Computed values

SnC (tin carbide) (No. 186), +1.6% [112̄0] uniaxial strain | PBEsol | CBM effective mass: 0.09 m₀
Na₃TaF₈ (sodium tantalum fluoride) (No. 15), +2% equibiaxial strain in (100), other strain components zero | r2SCAN (remark: doubtful) | CBM effective mass: 7.40 m₀
CH₇P₇O₄ (No. 7), pressure: 3 GPa | HSEsol (remark: doubtful) | CBM effective mass: 1.81 m₀
NaNbTe₂ (sodium niobium telluride) (No. 187) | HISS+SOC | CBM effective mass: 0.42 m₀
cinnabar-type HgSe, +3.6% shear, axes [112̄0] and [11̄00] | HSE06+D3(BJ) | CBM effective mass: 0.47 m₀; vs measured: unstrained HgSe (zinc blende, F-43m): electron mass 0.03 m_e
RbCO (I4/mmm) | LDA | CBM effective mass: 0.60 m₀
Sr₂BiAsO₂Te₃ (No. 8), fixed Sr₂BiSbO₂Te₃ cell | r²SCAN+rVV10 | CBM effective mass: 0.29 m₀
KAlO₂ (potassium aluminum oxide) (No. 61), under biaxial strain of +1.6% in the (001) plane | HSE06 | CBM effective mass: 0.43 m₀
Na₅InF₈ (sodium indium fluoride) (No. 82) | PBEsol | CBM effective mass: 0.59 m₀
MgZn₅O₆ (magnesium zinc oxide) (No. 21), under biaxial strain of -0.8% in the (010) plane | r2SCAN (remark: doubtful: the pseudopotential, basis or grid may have caused an error) | CBM effective mass: 0.23 m₀
C₄H₈N₂O₃ (No. 4) | LDA | CBM effective mass: 2.42 m₀
KAg₃ZrSe₂S₂ (No. 35), +3% equibiaxial strain in (001), other strain components zero | AM05 | CBM effective mass: 0.32 m₀